{"formula": "At1 Cs2 O6 Rb3", "sg": "C2/m", "xc": "r2SCAN", "effective mass of holes at an angle of 3° to [101] [mₑ]": 6.0, "effective mass of holes at an angle of 3° to [10−1] [mₑ]": 7.8, "effective mass of holes in the b direction [mₑ]": 20}
{"formula": "C12H4Br4O2", "sg": "P21/c", "xc": "r2SCAN+rVV10", "hole effective mass along a [mₑ]": 1.7, "effective mass of holes in the b direction [mₑ]": 2.3, "hole effective mass perpendicular to the ab plane [mₑ]": 14}